Computed values

According to GGA-PBE, monoclinic TiVO4 (space group C2/c, #15) has a net magnetic moment μ of 0.17 μB per atom. At the Tersoff (force field) level, triclinic SiO2 (silicon dioxide) (space group P1, #1) ((001) biaxial strain, ε∥ = +2%, ε⊥ = 0) shows a strain energy per atom of 6.483 meV atom⁻¹ and an avg. in-plane stress (+ = tension) of 2.712 GPa.